## K2Pb2O3 (R32)
r2SCAN results
ΔHf: -1.38 eV/atom

## Ti₃Sr₂Ba₂GeO₁₂ (Pn3̄m)
r2SCAN results
optical permittivity ε_opt: 5.34
lowest zone-center optical phonon frequency: 83 1/cm
highest Γ-point phonon frequency including LO–TO splitting: 793 1/cm
mean wavenumber of the polar vibrational modes: 93 1/cm

## Ba₅Sb₂Te₅F₆ (Cm)
rev-vdW-DF2 results
ρ: 5.57 g/cc
ΔE vs. competing phases: 25 meV per atom

## CsRbPdC2 (P3m1)
r2SCAN results
ρ: 4.13 g/cc
ΔE vs. competing phases: 14 meV per atom
cohesive energy: 4.19 eV/atom

## Pd₂Li₃NaH₆ (Pmm2)
r2SCAN results
ΔHf: -0.37 eV/atom

## NaSbSe2 (C2/c)
r2SCAN+rVV10 results
ρ: 4.76 g/cc
ΔE vs. competing phases: -55 meV per atom
cohesive energy: 3.08 eV/atom
expt.: NaSbSe2 (β, NaCl type, high-temperature modification, Fm-3m): density = 4.68 g/cm³ (directly measured, not X-ray density)

## CaLiSb (P6̄2m)
r2SCAN, without spin-orbit coupling results
me*: 0.34 mₑ

## Ti₆C₂O (P3̄1m)
anisotropic Eliashberg theory in PBEsol results
superconducting transition temperature from anisotropic Eliashberg theory: 5.2 K

## GaCu₂Ba (P6₃/mmc)
r2SCAN+rVV10 results
energy width ΔE of the transparent range above the lowest plasmon resonance: 0.00 eV
width of the energy window where the principal components of Re ε differ in sign: 0.00 eV
C*: 15
color coordinate L*: 82
redness (a*): -6
b*: 14

## TlFeSe2 (C2/m)
r2SCAN results
ρ: 6.38 g/cc
cohesive energy: 3.44 eV/atom

## GaAsO4 (P21/c)
an independent-particle absorption spectrum (r2SCAN+rVV10, shifted to HSE06's gap) results
birefringence (λ = 589 nm): 0.066
589 nm refractive index: 2.00
calculated absorption onset relative to the band gap: 0.71 eV

## Nowotny–Juza CdLiP
r2SCAN results
remark: without LO-TO splitting
highest phonon wavenumber at q = 0 (without LO–TO splitting): 292 1/cm

## RhLiSeS (P3m1), carriers: holes
PBEsol, with HSE06's band energies results
full-matrix-element hole mobility along the axis where it is largest: 85 cm²/(V s)
in-plane hole mobility (ab plane of a tetragonal, trigonal or hexagonal crystal): 85 cm²/(V s)
hole mobility parallel to the c axis of a uniaxial crystal: 67 cm²/(V s)
weighted hole mobility μ(m*_DOS/me)^(3/2): 300 cm²/(V s)
hole momentum relaxation time: 32 fs
p-type Seebeck coefficient magnitude predicted by that model for 10¹⁸ carriers/cm³: 520 uV/K

## lead monotelluride (P6₃/mmc), temperature: 600, bands: hse06, doping: 20
Boltzmann transport at a constant relaxation time (r2SCAN's bands fitted to HSE06's, with spin-orbit coupling) results
thermopower at 600 K for electron doping of 10²⁰ cm⁻³ within the constant scattering time approximation: -111 uV/K
electron m*_cond at n = 10²⁰ cm⁻³ and 600 K: 0.22 mₑ
n-type Fermi surface complexity factor Nv*K* at 10²⁰ cm⁻³ and 600 K: 2.9
peak thermoelectric power factor (PF) for electrons at 600 K with a constant relaxation time of 10 fs: 16.4 μW/(cm K²)
(S²σ)_max for electron doping along the highest-PF axis (CRTA, τ = 10 fs, T = 600 K): 18.4 μW/(cm K²)
n-type power factor anisotropy at 600 K (best-axis peak over worst-axis value at the same doping): 1.3

## Pb4HgTe5 (R-3m)
r2SCAN+rVV10 results
ΔHf: -0.38 eV/atom

## Ta2SiTe2 (P-3m1)
the learned potential PET-MAD, at its own relaxed structure and not DFT's results
MLIP-relaxed volume: 24.09 Å^3/atom
formation energy from a machine learning potential at its own optimized geometries: -0.352 eV/atom
ΔE_MLIP vs. competing phases (all phases MLIP-relaxed): 200 meV per atom